DFT results

TASK predicts that O vacancy in the vicinity of the a-SiO2/a-HfO2 interface (model no. 2) (within non-crystalline HfO2, 0.3 Å from interface no. 1) (remark: one site in one model; a lower structure may be missing; the same calculation in HSE06 missed its lab check) has a thermodynamic transition level ε(+2/0) relative to the valence band maximum of amorphous HfO2 of 3.33 eV.